First-principles data

* β-Ga2O3 in C2/m, Cl on O's site next to N on O's site, charge 0, on the O site with 3 Ga at 1.84 to 1.94 Å and the O site with 4 Ga at 1.87 to 2.07 Å: r2SCAN meta-GGA (remark: such values missed their lab check, which had only other elements) mean initial-state Ga 2p binding energy shift of 2 atoms at 1.7 Å from the defect centre, relative to the pristine crystal 0.06 eV, ΔEB(Ga 2p) w.r.t. perfect bulk (initial-state approx., 1 atom, 2.6 Å from defect center) -0.26 eV, ΔEB(Ga 2p) w.r.t. perfect bulk (initial-state approx., 1 atom, 3.2 Å from defect center) -0.35 eV, ΔEB(Ga 2p) w.r.t. perfect bulk (initial-state approx., 1 atom, 3.4 Å from defect center) 0.78 eV
* zinc blende AsGa, O_{i} center, charge state -2: r2SCAN meta-GGA (remark: such values missed their lab check, which had only other elements; one k-point can split like atoms by about 0.3 eV) mean initial-state Ga 2p binding energy shift of 4 atoms at 2.1 Å from the defect centre, relative to the pristine crystal -0.77 eV, mean initial-state Ga 2p binding energy shift of 5 atoms at 4.8 Å from the defect centre, relative to the pristine crystal -0.43 eV
* wurtzite GaN in P6_3mc, Al_{Ga} center, charge state 0: r2SCAN meta-GGA (remark: such values missed their lab check, which had only other elements) mean initial-state Ga 2p binding energy shift of 11 atoms at 3.2 Å from the defect centre, relative to the pristine crystal 0.01 eV
* zinc-blende GaP in F-43m, vacancy of P, charge +1: r2SCAN meta-GGA (remark: such values missed their lab check, which had only other elements) mean initial-state Ga 2p binding energy shift of 2 atoms at 2.1 Å from the defect centre, relative to the pristine crystal 0.81 eV, ΔEB(Ga 2p) w.r.t. perfect bulk (initial-state approx., 1 atom, 2.6 Å from defect center) 0.98 eV, ΔEB(Ga 2p) w.r.t. perfect bulk (initial-state approx., 1 atom, 2.7 Å from defect center) 1.04 eV, mean initial-state P 2p binding energy shift of 2 atoms at 3.7 Å from the defect centre, relative to the pristine crystal 0.33 eV, initial-state P 2p core-level binding energy shift relative to the pristine crystal, averaged over 4 atoms at 3.8 Å from the defect center (lower value of 2 inequivalent site types at that distance) 0.22 eV, initial-state P 2p core-level shift (CLS, binding-energy scale) from pristine bulk for one atom in the shell 3.8 Å from the defect center, higher in value of the shell's 2 site classes 0.45 eV